First-principles data

XeF2 (space group I4/mmm) was studied in r2SCAN + SOC, where its valence-band spin splitting equals 0.00 meV, its coefficient α of the SOC-induced valence-band spin splitting equals 0.00 eV Å, its conduction band spin-splitting energy equals 0.00 meV and its linear spin-splitting coefficient of the conduction band equals 0.00 eV Å.
Within r²SCAN, Y3PdZn3 (space group Imm2) is found to have a net magnetic moment μ of 0.07 μB/atom.
Within r²SCAN, LaAuGaAl2 (space group Imm2) is found to have a rigidity modulus of 47.9 GPa, a tensile modulus of 122 GPa, a ν of 0.28, a crystal density of 7.37 g/cc, a K of 90.5 GPa and a universal anisotropy index (5G_V/GR + KV/KR − 6) of 0.24.
Within r²SCAN, MgAg2Au3 (space group Cmmm) is found to have an unscreened Drude plasma energy of 7.52 eV, a smallest principal value of unscreened ħω_p of 7.39 eV, a quasi-static Q_LSPR (−ε1/ε2) at 633 nm of 2.2, a solar absorptance of an opaque sample of 17 %, a visible light transmittance of a 10 nm film of 40 % and a spectral width of the indefinite-permittivity range of 0.00 eV.
Ba2RhPtGa6 (space group R-3m) was studied in r²SCAN, where its rigidity modulus equals 40.6 GPa, its tensile modulus equals 104 GPa, its ν equals 0.28, its crystal density equals 7.42 g/cc, its K equals 78.5 GPa and its universal anisotropy index (5G_V/GR + KV/KR − 6) equals 1.0.
Mg30ZnCoO32 (space group P4/mmm) was studied in r2SCAN+U, where its electron effective mass mn* (density of states) equals 14 m₀, its effective density of states for electrons at room temperature equals 1.3e+21 cm^-3, its ΔE to next CB (same spin) equals 1.09 eV, its separation between Ec↑ and Ec↓ equals 1.05 eV, its valence band DOS mass equals 17 m₀ and its effective valence band density of states (300 K) equals 1.7e+21 cm^-3.
Within r²SCAN, the 119Sn Mössbauer resonance in SrAg6Sn6 (space group Immm) is found to have an average isomer shift relative to CaSnO3 or SnO2 of 2.46 mm/s.
Ca3AuIn3Si2 (space group P-62m) was studied in r²SCAN, where its Ca 3d partial density of states at the Fermi level per eV per Ca atom equals 0.085, its Au 5d partial density of states at the Fermi level per eV per Au atom equals 0.069, its In 5s partial density of states at the Fermi level per eV per In atom equals 0.087, its In 5p partial density of states at the Fermi level per eV per In atom equals 0.12 and its Si 3p partial density of states at the Fermi level per eV per Si atom equals 0.13.